Calculated properties

| Crystal | System | Functional | Remark | Log10 of the rate constant in cm³ molecule⁻¹ s⁻¹ (100 °C, high-pressure limit) | Log10 of the rate constant in cm³ molecule⁻¹ s⁻¹ (200 °C, high-pressure limit) | Log10 of the rate constant in cm³ molecule⁻¹ s⁻¹ (300 °C, high-pressure limit) | Log10 of the rate constant in cm³ molecule⁻¹ s⁻¹ (400 °C, high-pressure limit) |
|---|---|---|---|---|---|---|---|
| gas-phase abstraction reaction of H atoms with SiH(CH$_{3}$)$_{3}$ to give SiH(CH$_{2}$)(CH$_{3}$)$_{2}$ and H$_{2}$ | - | transition-state theory with Eckart tunneling on PW6B95-D3(BJ)//ωB97X-D3(BJ) | - | -14.4 | -13.6 | -13.0 | -12.6 |
| gas-phase reaction Ru(cyclo[CHCHCHCHN])(EtCp) + Si(OH)(OSiH3)3 → Ru(EtCp)(OH) + Si(OSiH3)3(cyclo[NCHCHCHCH]) | second reactant: a molecular model of a lone silanol; surface modeled: silica | transition-state theory with Eckart tunneling on PW6B95-D3(BJ)//ωB97X-D3(BJ) | not checked against measurements; in ωB97M-V at 300 °C it's limited by the products' separation, so only an upper bound | -39.7 | -33.2 | -28.9 | -26.0 |